Calculated properties

formula; space group; case; theory; remark; substitution energy E_sub [eV]
HfZr₂TaSe₈; C2/m, No. 12; P_Se center (site 4 of 4), 1 in 16; HSE06+D3(BJ); doubtful: it includes the strain energy of another functional's geometry; 1.9
Mg₅GaSn; P4/mmm, No. 123; Hg_Ga center, 1 in 8; r2SCAN+SOC; -; -0.4